Calculated properties

r2SCAN+rVV10 run on NH2/H-terminated AlN(10-10) (one NH2 on each surface Al, one H on each surface N), band of the antisymmetric Al-N stretch of NH bonded to three Al (one mode per cell) at the reacting site after the step N-H* + Hf(NEtMe)4 → N-Hf(NEtMe)3* + HNEtMe, 0.9 nm² cell (remark: noisy force constants; the product may have lower forms) finished: longitudinal Cartesian force constant between the bonded atoms = 9.5 eV/Å², band composition (share of the assigned motion) = 74 %
r2SCAN+rVV10 run on amorphous InGaZnO4 surface carrying 6.9 × 10¹⁴ OH/cm², band of the In-O stretch of OH bonded to Al and In (mixed with the bend of OH bonded to Al and In; the lower in wavenumber of 2 such; one mode per cell) at the reacting site before the step O-H* + O-AlMe2* → (O)2AlMe* + CH4 (earlier: AlMe3 monomer binds at O-H and loses Me as CH4), 1.2 nm² cell (remark: one small patch, and a learned potential made the glass; noisy force constants) finished: longitudinal Cartesian force constant between the bonded atoms = 5.8 eV/Å²